Calculated properties

We ran hybrid DFT (HSE06) on an O vacancy (charge +1; the missing O was bonded to 1 In and 2 Zn; nearest metals Zn at 1.7 Å, In at 2.2 Å, Zn at 2.3 Å, Zn at 3.7 Å and In at 4.0 Å) in a-InGaZnO4 (low density, 5.24 g/cc) (remark: not checked against measurements; a learned potential made the glass) and found that its energy relative to the mean of the two neighbouring charge states (positive if this form is never stable) is 1.44 eV.